{"compound": "AlHgZr2", "space_group": "Amm2", "method": "DFT (PBEsol)", "mean atomic volume [Å³/atom]": 20}
{"compound": "Pr2SiZn", "space_group": "P4/mmm", "method": "r2SCAN meta-GGA", "⟨vF⟩ [10⁵ m/s]": 2.086, "spin polarisation of the electronic states near the Fermi level [%]": 58.00, "largest on-site spin moment [μ_B]": 2.296}
{"compound": "RuPt3Al4", "space_group": "P4/mmm", "method": "MACE-MPA-0 (machine-learned potential)", "bulk modulus [GPa]": 215}
{"compound": "Br2Cl4Hf3", "space_group": "P3m1", "method": "r2SCAN0", "calculated minimum direct band gap [eV]": 2.956}
{"compound": "CoGeIrV", "space_group": "P4mm", "method": "MACE-MPA-0 (machine-learned potential)", "remark": "doubtful: the cell is unstable against strain in DFT", "elastic stiffness c11 [GPa]": 128.6, "elastic stiffness c12 [GPa]": 208.9, "elastic stiffness c13 [GPa]": 161.2, "elastic stiffness c33 [GPa]": 322.4, "elastic stiffness c44 [GPa]": 74.28}
{"compound": "Cd2MgS3", "space_group": "Cc", "method": "PET-OMat-S (machine-learned potential)", "Voigt–Reuss–Hill shear modulus [GPa]": 18.33, "E_VRH [GPa]": 49.38, "polycrystalline Poisson's ratio ν (Hill average)": 0.347, "polycrystalline longitudinal elastic wave velocity vl [km/s]": 4.533, "S-wave velocity of the polycrystalline material [km/s]": 2.193, "elastic Debye temperature θD [K]": 250.7}
{"compound": "AlGaHgSe3Te", "space_group": "P1", "method": "r2SCAN meta-GGA", "Voigt–Reuss–Hill shear modulus [GPa]": 19.70, "E_VRH [GPa]": 49.99, "polycrystalline Poisson's ratio ν (Hill average)": 0.269, "polycrystalline longitudinal elastic wave velocity vl [km/s]": 3.328, "S-wave velocity of the polycrystalline material [km/s]": 1.871}
{"compound": "NbW7", "space_group": "P4/mmm", "system": "P = 16 GPa", "method": "GFN1-xTB (tight binding)", "mean atomic volume [Å³/atom]": 16}
{"compound": "AgF6Ru", "space_group": "P-31c", "method": "HSE06 hybrid DFT", "calculated bandgap energy [eV]": 2.7}
{"compound": "Ba2MgNZn", "space_group": "P4/mmm", "method": "DFT (PBEsol)", "mean atomic volume [Å³/atom]": 26}
{"compound": "CrFe2Mn5Mo4", "space_group": "C2/m", "method": "r2SCAN meta-GGA", "elastic Debye temperature θD [K]": 538.1}
{"compound": "skippenite (Bi2Se2Te)", "method": "r2SCAN+D3(BJ)", "Voigt–Reuss–Hill shear modulus [GPa]": 20.15, "E_VRH [GPa]": 50.24, "relative energy vs. the Pm polymorph [meV atom⁻¹]": 10.96, "polycrystalline Poisson's ratio ν (Hill average)": 0.247}
{"compound": "Mn4NbW", "space_group": "P-3m1", "system": "(0001) biaxial strain, ε = +1%", "method": "DFT (PBEsol)", "calculated bandgap energy [eV]": 0.0}
{"compound": "BGaN2", "space_group": "P-4m2", "method": "DFT (PBEsol)", "S-wave velocity of the polycrystalline material [km/s]": 5.769, "elastic Debye temperature θD [K]": 936.7}
{"compound": "Cd5S3Te2", "space_group": "Imm2", "method": "PET-OMat-S (machine-learned potential)", "ΔEf [eV atom⁻¹]": -0.5}
{"compound": "Mg4Pd3Zn", "space_group": "R-3m", "method": "DFT-LDA", "remark": "doubtful: it includes the strain energy of another functional's geometry", "ΔEf [eV atom⁻¹]": -0.6}
{"compound": "As3GaIn2", "space_group": "P-4m2", "method": "r2SCAN0", "calculated minimum direct band gap [eV]": 1.371}
{"compound": "In3Sc5", "space_group": "C2/m", "method": "DFT (PBEsol)", "crystallographic density Dx [g/cm^3]": 5.130, "mean distance to the closest neighbouring atom [angstrom]": 2.936, "lattice constant a [angstrom]": 8.437, "lattice parameter b [angstrom]": 14.64, "unit cell dimension c [angstrom]": 5.969, "cell angle beta (conventional cell) [degrees]": 90.81}
{"compound": "Ag3Ti2", "space_group": "I4/mmm", "method": "PET-OMat-S (machine-learned potential)", "wavenumber of the lowest-lying optical phonon at the Brillouin zone centre (negative if imaginary) [cm-1]": 91.39}
{"compound": "Al6Ba4O12Te", "space_group": "I-43m", "method": "DD-r2SCANH", "calculated minimum direct band gap [eV]": 4.880}
{"compound": "C2H4O2SSe", "space_group": "Pc", "system": "-1% uniaxial strain parallel to [010]", "method": "r2SCAN+D3(BJ)", "remark": "doubtful", "hole conductivity effective mass (directional harmonic mean) [mₑ]": 1.595}
{"compound": "IrNb2O8Ru", "space_group": "Imm2", "system": "(001) biaxial strain, ε = +1.5%", "method": "r2SCAN meta-GGA", "mean atomic volume [Å³/atom]": 11}
{"compound": "Al3Ca2Ga5", "space_group": "P2", "method": "PET-OMAD-S (machine-learned potential)", "wavenumber of the lowest-lying optical phonon at the Brillouin zone centre (negative if imaginary) [cm-1]": 36.38}
{"compound": "CsCl-type LaSb", "method": "HSE06 hybrid DFT", "remark": "doubtful: it includes the strain energy of another functional's geometry", "ΔEf [eV atom⁻¹]": -1.2, "measured": "LaSb (NaCl type, Fm-3m): formation enthalpy = -70.8 kcal/mol"}